Computed values

At the r2SCAN level, Fe substituting for Sn in alpha-Sn [Fd-3m] (6.25% Fe) (remark: doubtful) shows a spin polarisation near the Fermi level of -11.26 %.

At the HSE06 level, Cu2Cr3SbS8 [R-3m] shows a density of states N(E) averaged over approximately E$_F$ ± 0.4 eV of 0.095 states/eV per atom, a spin polarisation near the Fermi level of 24.14 % and a highest spin magnetic moment among all atomic sites of 2.962 μB.